[r²SCAN] CoMg₅ (P6₃/mmc, No. 194): maximum local magnetic moment = 1.79 Bohr magnetons, saturation magnetisation μ_0M_s = 0.00 T, abs((N_↑ − N_↓)/(N_↑ + N_↓)) at E_F = 0.0 %, FM stabilisation energy against the most favourable competing order = -22 meV per magnetic atom
[GGA-PBE] Ba₂Ir₃PtSn₄ (P4mm, No. 99): density = 10.55 g/cm³, decomposition energy ΔE_d (compound minus competing phases) = 14 meV per atom, cohesive energy per atom = 4.90 eV per atom, DOS(E_F) = 0.66 per eV per atom
[HSE06+D3] FrO₃Sb (P3̄1c, No. 163): calculated E_gap = 4.34 eV
[r2SCAN+rVV10] AsBa₃O (Pnma, No. 62): density = 5.67 g/cm³, decomposition energy ΔE_d (compound minus competing phases) = 91 meV per atom, cohesive energy per atom = 4.26 eV per atom, DOS(E_F) = 0.71 per eV per atom
[r2SCAN+rVV10] Ba₂Si₁₂Th₅ (P6/mmm, No. 191): total magnetic moment per atom = 0.00 μ_B/atom
[our DFT code (PBEsol)] AlN: AlN with 1 C, 2 Sc and 1 H added, and 2 Al and 1 N removed, in charge state +1, structure 5f4126: total energy change from the initial state = -0.85 eV
[VASP (PBE)] Ge in Si(001) under −2% strain exposed to Cl at Δμ_Cl = −0.31 eV: γ = 0.674 J m-2, chemical potential for surface clearing = -0.832 eV, phase-boundary distance = 0.52 eV, energy of the segregated relative to the unsegregated state = -0.0437 eV
[r²SCAN] K7LiSc8Cl16F16 (Fmm2): calculated E_gap = 4.80 eV
[r2SCAN+rVV10] AsILa₄O₄ (Cmmm, No. 65): volume per atom = 21.5 Å³/atom
[the study of a defect in HSE06 (on r2SCAN+rVV10's structures)] Ca₂₆MgO₂₇ (Fm3̄m, No. 225), La-for-Ca substitution: E_C − E_D of the dopant (HSE06) = 0.12 eV, ionisation energy of the defect's deepest level with respect to the nearer band edge (HSE06) = 0.12 eV
[r2SCAN+rVV10] Li4SnS4 (I-42m): volume per atom = 21.2 Å³/atom
[HSE] BiSb₃Se₆ (Pmc2₁, No. 26): calculated E_gap = 1.39 eV
[r2SCAN+rVV10] LiPRb₂S₄ (P4₂/nnm, No. 134): volume per atom = 24.3 Å³/atom
[HSE] LiBiTeO6 (P312): calculated E_gap = 2.89 eV
[GGA-PBE] BaLu₉ (P6̄m2, No. 187), (0001) facet, another cut: surface energy = 0.67 J m-2
[r²SCAN] Co₅Ge₂Mn (P4/mmm, No. 123): density = 8.95 g/cm³, decomposition energy ΔE_d (compound minus competing phases) = 10 meV per atom, cohesive energy per atom = 4.46 eV per atom, DOS(E_F) = 0.62 per eV per atom